{"formula": "(0001) slab in vacuum with 6 cation layers cleaved from bulk wurtzite ZnO (space group P6_3mc)", "case": "2×2 cell, with 4 × (F⁻ added on the positive face and H⁺ added on the negative face) per 36 Å² cell", "xc": "r2SCAN+rVV10", "remark": "not checked against measurements; the relaxation didn't fully converge; without spin, though a triplet is lower in r2SCAN+rVV10; includes the effect of the field from its faces' net charge", "excess normal force per unit width per face along the 6.46 Å cell edge (positive in tension) [N/m]": 4.60, "half the slab's total excess 2D stress perpendicular to the 6.46 Å lattice vector (tensile positive) [N/m]": 4.72, "excess shear stress abs(σ12) per slab surface (axis 1 along the 6.46 Å lattice vector) [N/m]": 0.09}